compound & symmetry & system & theory & remark & result & experiment \\
\hline
AlIn3N2PAs & P1, No. 1 & -3% [001] uniaxial strain, lateral dimensions fixed & HSE06 & - & mean nearest-neighbour distance 2.120 Å; shortest In–neighbor distance in the first coordination shell 2.168 Å; d_max from In to its first coordination shell 2.196 Å & - \\
NaMg2GaO4 & I-42m & - & PBEsol & - & bulk modulus 95 GPa & - \\
Ti5Pd & Cmmm, No. 65 & - & HSE06 & - & formation energy -0.2 eV atom⁻¹ & - \\
ScSb2Se2S2Br & C2/m & - & HSEsol & - & calculated bandgap 1.8 eV & - \\
In7N3Sb4 & R3 & at 2 GPa & HISS+SOC & doubtful & calculated bandgap 0.3 eV & - \\
zinc-blende SiGe & F-43m & - & PET-OMAD-S (machine-learned potential) & - & empirical-model Hv 7.016 GPa; isotropic aggregate V_P 5.928 km s⁻¹; polycrystalline transverse sound velocity 3.432 km s⁻¹; θ_D^el 409.8 K & - \\
Ga6AlAsSb6 & Imm2, No. 44 & uniaxially strained by +1% along [100] & PBEsol & - & wavenumber of the lowest-lying optical phonon at the Brillouin zone centre (negative if imaginary) 38.42 cm^-1 & - \\
Pt2Ge & P6_3/mmc, No. 194 & - & WC & - & formation energy -0.2 eV atom⁻¹ & - \\
AuCu2AsTe4 & I-42m, No. 121 & - & r2SCAN & without LO-TO splitting & highest Γ-point phonon frequency 191 cm^-1 & - \\
ordered Cd0.4Zn0.6S0.4Se0.6 & Imm2, No. 44 & uniaxially strained by -2.25% along [010] & LDA & - & average volume per atom 22 Å³ per atom & - \\
MnO & P6_3mc, No. 186 & at the lattice parameters of CdO & SCAN & - & calculated bandgap 0.0 eV & unstrained MnO (Fm-3m): band gap = 3.7 eV \\
Ba2SrIn2AsP3 & Cm, No. 8 & - & r2SCAN+D3(BJ)-ATM+SOC & doubtful: it includes the strain energy of another functional's geometry & enthalpy of mixing ΔH_mix from the C2/m end members Ba2SrIn2As4 and Ba2SrIn2P4 5.380 meV atom⁻¹ & - \\